Calculated properties

Within PET-OMAD-S (machine-learned potential), YSc2In2N5 [R3m] is found to have an E_form of -1.12 eV atom⁻¹.

Within r2SCAN, SnTeO₄ [Cmmm, #65] (remark: doubtful: it includes the strain energy of another functional's geometry) is found to have an E_form of -1.27 eV atom⁻¹.

Within PBE, NaInS₂ [R3̄m, #166] is found to have an E_form of -0.92 eV atom⁻¹.

wurtzite BeO [P63mc] was studied in PBEsol, where its E_form equals -2.85 eV atom⁻¹. When it is measured, the formation enthalpy is -3.159 eV/atom (wurtzite, 298 K).

Within PBEsol, ordered Mg₀.₅Zn₀.₅Sc₂O₄ [F4̄3m, #216] is found to have an E_form of -3.19 eV atom⁻¹.

Lu₂GaP₃ [P6̄m2, #187] was studied in PET-OMat-S (machine-learned potential), where its E_form equals -0.86 eV atom⁻¹.

Within PBE, Ti5SnP6 [C2/m] is found to have an E_form of -0.86 eV atom⁻¹.

NbMo₃S₄Se₄ [P3m1, #156] was studied in r2SCAN (remark: doubtful: it includes the strain energy of another functional's geometry), where its E_form equals -0.91 eV atom⁻¹.